DFT results

Q: What does DFT-r2SCAN give for Ga2Ho3Ni6 (space group Im-3m, no. 229)?
A: The V/N is 15.4 Å^3/atom.

Task: estimate the r2SCAN, with independent particles result for Ti3ZnN (space group Cmcm).
Answer: film extinction coefficient at 365 nm 2.40 and real part of the film's complex refractive index at 365 nm 2.23

Q: What does DFT-r2SCAN give for HfPTi2 (space group Cmcm, no. 63)?
A: The net magnetic moment μ is 0.00 Bohr magnetons per atom.

Task: estimate the r2SCAN, with a whole hole result for potassium cuprate(III) (space group Cmcm, no. 63) (element: O, hole: whole).
Answer: energy of the first inflection in the oxygen K-edge XANES in the full core-hole (FCH) approximation 528.6 eV, photon energy of the first O K-edge NEXAFS peak (FCH) 529.0 eV, X-ray absorption cross section at the first maximum of the oxygen K edge in the full-core-hole approximation 1.101 Mb and energy of the strongest O K-edge peak (full core hole) 529.0 eV